DFT results

rev-vdW-DF2 gives the elementary step cyclo[CCH(O)CH2CH2CHCH]* + O* -> cyclo[CCH(O)CH2CHCHCH]* + OH* on the Ru(10-11) surface (remark: not checked against measurements) a reaction energy (each species adsorbed separately) of 0.13 eV.
rev-vdW-DF2 predicts that SiCl3 adsorbed on Si-terminated tetragonal MoSi2(112) precovered with 7.3 N per nm² (1.24 nm² cell) (remark: the surface itself rearranges; the layer rearranges into a lower form than its reference; may include a further rebuilding of the surface) has a shortest bond from adsorbate Si to surface Si of 2.37 Å and a longest Cl-Si bond length within the adsorbate of 2.09 Å.
r2SCAN+rVV10 on rescaled PBEsol geometries gives the cubic Cu (4 0 1) surface in Fm-3m, #225 (stepped surface with (100) terraces, unreconstructed) (remark: not checked against measurements) a work function of 4.46 eV. As measured, Cu (Fm-3m) has a work function of 4.48 eV (approximate, photoelectric threshold).
r2SCAN meta-GGA gives interstitial O at the Si-terminated CoSi2(111)/Ti(0001) coincidence interface (most stable site, one solute atom per 0.86 nm², matched at 7:12 surface cells, rotated by 10.9°, Ti strained by -2.2% and -2.2%) (remark: an idealized interface, with no sites tried inside the Ti; the partner has distorted; the host has moments that may be an artifact; the interface was relaxed in a higher electronic state) a shortest O-Ti distance from the solute of 2.10 Å and a Voronoi volume of the O solute of 9.6 Å³.
r2SCAN meta-GGA predicts that shear displacement by [10-1] across the (101) plane in tetragonal SnO2 in P42/mnm, #136 (slip between atomic layers separated by 1.03 Å) has a slip vector length of 5.736 Å.
GGA-PBEsol predicts that wurtzite AlN with B on 20.8% of the cation sites (stress-free, one quasi-random Al38B10N48 cell, single domain) (remark: not checked against measurements) has a piezoelectric constant e33 of 1.24 C/m², a piezoelectric constant e31 of -0.49 C/m², a piezoelectric constant e15 of -0.21 C/m² and a piezoelectric constant e31,f of a clamped film of -0.87 C/m².
r2SCAN meta-GGA gives interstitial H next to interstitial O in monoclinic ZrO2 in P21/c (charge -1, C1 symmetry, local vibrational mode: the 3rd highest of 3, a bend or wag of H across its bond to O) (remark: may lie within the host's longitudinal optical band) an isotope shift of the harmonic wavenumber (¹⁸O in place of ¹⁶O at the defect's O) of -4.4 cm-1.
r2SCAN-D4/SMD//B3LYP-D4 with no outer waters gives the aqueous conversion of [Ce(C3H3O4)(OH)(H2O)6]²⁺ (square antiprismatic, singlet, ligand bound by 1 carboxyl O, protonated at carboxyl O) to [Ce(C3H3O4)(OH)(H2O)6]²⁺ (tricapped trigonal prismatic, singlet, ligand bound by 2 carboxyl O, protonated at carboxyl O) (ligand, in any protonation state: malonate) (remark: not checked against measurements) a standard Gibbs energy change at 25 °C of 2.6 kJ/mol.
rev-vdW-DF2 gives RuH2(PF3) adsorbed at the Ru/Si-terminated (110) face of CsCl-type RuSi a net Bader charge on the adsorbate of -0.81 e, a work function change on adsorption (one adsorbate per 0.97 nm²) of 0.28 eV and a highest harmonic wavenumber of the adsorbate of 1486 cm-1.
HSE06 ΔSCF on r2SCAN geometries gives a Zn atom (with a share of the trapped electrons; neighbours O at 2.04, 2.04 and 2.07 Å; nearest metal Zn at 2.43 Å; 3.61 Å from the defect) at interstitial H (charge -1; as a hydroxyl; nearest metals Zn at 2.3 Å, Zn at 2.4 Å, Zn at 2.5 Å, In at 2.5 Å and Zn at 2.7 Å) in amorphous multicomponent oxide with In, Ga and Zn cations in a mole ratio of 2:1:3 (remark: not checked against measurements; a learned potential made the glass; it may ionize in a larger cell; metals trap two of the electrons, and in HSE06 such forms are almost never as stable as charge +1; includes a lasting rearrangement of the glass; without the cell's charged background, about 0.2 eV higher per unit of positive charge) a core-level Zn 2p binding-energy shift (relative to its element's mean in the defect-free film) of -0.50 eV.
r2SCAN+rVV10 predicts that Sc,F-codoped polar orthorhombic Hf0.5Zr0.5O2 (Pca2₁) with Sc on 6.25% of cation sites and F on 3.12% of anion sites (zero stress, one Hf15Zr15Sc2O62F2 SQS supercell, coherent switching path through the t-phase) (remark: this method missed its lab check; real films switch at far lower fields) has an intrinsic coercive field from the path's steepest slope (forward) of 15.2 MV/cm and an intrinsic coercive field from the path's steepest slope (backward) of 14.0 MV/cm.
r2SCAN+rVV10 gives polar Pca2₁ HfO2 containing La on 6.25% of cation sites together with compensating O-site vacancies on 1.56% of O sites (one Hf30La2O63 quasi-random supercell as a single-domain (001) film, equibiaxial strain of -1%, Voigt axes set with 1 on the long axis and 3 on the polarization vector counted from the fluorite structure) a clamped-ion piezoelectric constant e33 of 0.60 C/m², an internal-strain part of the piezoelectric constant e33 of -1.78 C/m² and a clamped-ion elastic constant C33 of 445 GPa.
r2SCAN meta-GGA predicts that a Si dangling bond (backed by two Si and one Ge, a centre of the Pb family) near the interface of SiO2 on Si0.75Ge0.25(001) with the in-plane lattice parameter of the Si0.75Ge0.25 fixed to that of Si (0.9 Å into the Si0.75Ge0.25 from interface 1, total charge +1, reaction: Si-H + H in a bond of the channel → bare Si + H2) (remark: one path at one site in one model; the reactants have a lower arrangement; a lower spin state wasn't relaxed; the same calculation in HSE06 missed its lab check) has a forward barrier of 0.90 eV and a reaction energy (final less initial state) of 0.12 eV.
transition-state theory on r2SCAN+rVV10 predicts that MoCl5 adsorbed on a full inhibitor layer of pinacolborane (bound by HBpin + H* → BC6H12O2* + H2; 2.8 per nm²), less one molecule per cell, on amorphous SiO2 surface with an OH density of 4.1 nm⁻² (supercell area of 1.45 nm²) (remark: not checked against measurements; one patch of a glass that a learned potential made; the slab has a lower form; with estimated vibrations) has a Arrhenius activation energy of molecular desorption (400 °C) of 0.60 eV, a log10 of the prefactor of molecular desorption in s⁻¹ (400 °C) of 16.5, a log10 of the rate constant of molecular desorption in s⁻¹ (250 °C) of 10.7, a log10 of the rate constant of molecular desorption in s⁻¹ (400 °C) of 12.1 and a log10 of the rate constant of molecular desorption in s⁻¹ (550 °C) of 12.9.
LAK on r2SCAN geometries gives an In atom (bonded to 4 O at 1.97 to 2.21 Å) in low-density amorphous structure of InGaZnO4 at 5.24 grams per cubic centimetre (no defects, quench #7) (remark: such values missed their lab check, which had only other elements; a learned potential made the glass; the sign means little, as η is near 1) a quadrupole coupling C_Q of ¹¹⁵In of -346 MHz.
ωB97M-V/SMD//B3LYP-D4 with no outer waters predicts that [Zn(CH2N5)2(H2O)4](aq) (octahedral, singlet, ligand bound by 2 ring N; ligand, in any protonation state: 5-aminotetrazolate) has a lowest Wiberg bond order from Zn to the ligand's ring N of 0.16, a highest Wiberg bond order from Zn to the ligand's ring N of 0.17, a lowest Wiberg bond order from Zn to water of 0.09 and a highest Wiberg bond order from Zn to water of 0.10.
scalar-relativistic Hartree-Fock gives the I–Lu pair (neutral atoms, isolated) (lowest-energy state found, with respect to the isolated atoms) (remark: not checked against measurements) an interaction energy (1.5 Å apart) of 45.07 eV, an interaction energy (1.6 Å apart) of 31.47 eV, an interaction energy (1.8 Å apart) of 13.99 eV, an interaction energy (2 Å apart) of 4.865 eV, an interaction energy (2.2 Å apart) of 0.132 eV and an interaction energy (2.4 Å apart) of -2.216 eV.
PBEsol on r2SCAN+rVV10 geometries gives the perovskite phase of CaTiO3 ((111) film at 0% biaxial strain, space group Pnma, pseudocubic axes a ≤ b ≤ c) (remark: not checked against measurements; its symmetry isn't settled) a mean Born effective charge of O along a of -3.15 e, a mean Born effective charge of O along b of -3.14 e and a mean Born effective charge of O along c of -3.14 e.
PBEsol on r2SCAN geometries predicts that dissolved Ag in Zr in P63/mmc (remark: the same calculation in r2SCAN missed its lab check on differences between solutes) has an equilibrium activation energy of diffusion by vacancies, from its most stable site of 2.95 eV.
RPBE on r2SCAN+rVV10 geometries predicts that single Zn atom on freestanding 1H-WSe2 monolayer with two adjacent Se vacancies in the top Se layer (remark: the same calculation in r2SCAN+rVV10 missed its lab check) has a binding energy (at its deepest site, against the free atom, positive if bound) of -0.15 eV, an energy relative to the free atom (at the transition state for passing through) of 3.01 eV, an energy relative to an adatom on the pristine sheet (at its deepest site) of 0.02 eV and an energy relative to an adatom on the pristine sheet (at the transition state for passing through) of 2.89 eV.
one-shot HSE06 on r2SCAN+rVV10 orbitals and geometries predicts that a freestanding polar orthorhombic (Pmn2_1) HfO2 (011) slab with 5 cation layers (indexed on a 3.4 × 5.1 × 3.8 Å cell, 1×2 cell, with 1 × (O²⁻ added on the positive face and O²⁻ taken off on the negative face) per 87 Å² cell) (remark: this method missed its lab check; it may have no barrier to the lower form; only metastable; the k-mesh can miss a band edge) has an ionisation energy (from the bulk band edge, polarization's positive face) of 8.13 eV and an ionisation energy (from the bulk band edge, polarization's negative face) of 8.67 eV.
ωB97M-V//ωB97X-D3(BJ) gives the gas-phase dissociation GaHBr2⁻ → GaBr2 + H⁻ (remark: not checked against measurements) a dissociation energy at 0 K of 3.81 eV.
r2SCAN meta-GGA gives a Zn atom (bonded to 4 O; 3.25 Å from the defect) at an O vacancy (charge +2; the missing O was bonded to 1 In, 1 Ga and 1 Zn; nearest metals Ga at 1.9 Å, In at 2.1 Å, Zn at 2.3 Å, Zn at 3.2 Å and Zn at 3.3 Å) in amorphous In-Ga-Zn oxide (In:Ga:Zn = 1:1:4) (remark: such values missed their lab check; a learned potential made the glass; includes a lasting rearrangement of the glass) a quadrupole coupling C_Q of ⁶⁷Zn of 16.5 MHz and a field-gradient asymmetry η of 0.69.
optB88-vdW//r2SCAN+rVV10 gives bis(ethylbenzene)molybdenum adsorbed on a full inhibitor layer of pyridine (bound by pyridine → C5H4N* + ½ H2; 4.6 per nm²), less one molecule per cell, on bare Mo(110) (1.54 nm² cell) (remark: not checked against measurements; a structure isn't fully relaxed) a molecular adsorption energy (negative if bound) of -0.81 eV.
HISS gives the N_O defect in a-In-Zn-O (In/Zn = 5/1) (at an O site originally bonded to Zn at 2.04 Å, In at 2.27 Å, In at 2.32 Å, In at 2.43 Å, In at 2.53 Å) (remark: a learned potential made the glass; not checked against measurements, and a related check on crystals missed; a single hole may be bound too weakly; one site in one model) a transition level below conduction band (+1/0) of 0.65 eV, a transition level below conduction band (0/-1) of 0.72 eV, a transition level above valence band (+1/0) of 2.17 eV and a transition level above valence band (0/-1) of 2.10 eV.
ωB97M-V//ωB97X-D3(BJ) gives gas-phase bond cleavage in SiHFBr2⁻ yielding SiHBr2 + F⁻ (remark: not checked against measurements) a dissociation energy at 0 K of 3.85 eV.
LAK on r2SCAN geometries gives an O atom (bonded to 3 Ga; 2.45 Å from the defect) at an O vacancy holding one H (charge -1; as H on metal; the missing O was bonded to 3 Ga; nearest metals Ga at 1.7 Å, Ga at 1.9 Å, Ga at 2.3 Å, Ga at 3.4 Å and Ga at 3.6 Å) in amorphous Ga2O3 (remark: such values missed their lab check; a learned potential made the glass; metals trap two of the electrons, and in HSE06 such forms are almost never as stable as charge +1) a quadrupole coupling C_Q of ¹⁷O of 5.57 MHz.
RPBE ΔSCF on r2SCAN+rVV10 geometries gives a surface Al atom (bonded to 6 Ru and 4 Al, and to Cl and Nb of the adsorbate; level with the adsorbate-free surface's top heavy atom) beside reacted NbCl5 (split into Cl3Nb (on Al and Ru) and 2 × Cl (on Al and Ru)) on clean RuAl(110) (adsorbed at a surface density of 1.00 × 10¹⁴ per cm²) (remark: its lab check passed, but had no case like this; its calibration, in a metal, may not carry over; other products may be lower) a core-level Al 2p3/2 binding energy (from the Fermi level, calibrated to one measured line) of 72.51 eV.
r2SCAN molecular dynamics predicts that one impact of a neutral 6.8 eV Xe atom on Pt(111) without adsorbates (incident at 30° from the normal, on a line that passes 0.53 Å from Pt at the top and 0.58 Å from Pt 2.3 Å below the top, slab at 0 K, at the moment of the greatest force on the projectile) (remark: one trajectory, not a mean) has a force on the projectile of 15.8 eV/Å, a distance from the projectile to the nearest Pt atom of 2.09 Å, a depth of the projectile (below the host's highest atom, negative above it) of -1.73 Å and a kinetic energy of the projectile of 1.05 eV.
ωB97M-V//ωB97X-D3(BJ) gives the gas-phase dissociative ionization e⁻ + HfF2(NMe2) → HfF2⁺ + NMe2 + 2 e⁻ (remark: not checked against measurements) a thermochemical threshold energy at 0 K of 11.58 eV.
LAK on r2SCAN geometries gives a Zn atom (bonded to 4 O; 3.34 Å from the defect) at an O vacancy (charge +2; the missing O was bonded to 2 In and 2 Zn; nearest metals Zn at 2.1 Å, In at 2.1 Å, In at 2.5 Å, Zn at 2.7 Å and Zn at 3.3 Å) in amorphous In-Ga-Zn oxide (In:Ga:Zn = 1:1:2) (remark: such values missed their lab check; a learned potential made the glass) a quadrupole coupling C_Q of ⁶⁷Zn of -26.2 MHz.
PBE0-D3(BJ)//ωB97X-D3(BJ) predicts that the ionizing electron–SiCl2(OH2) collision producing SiCl2 + H2O⁺ + 2e in the gas phase (remark: not checked against measurements) has a thermochemical threshold energy at 0 K of 12.90 eV.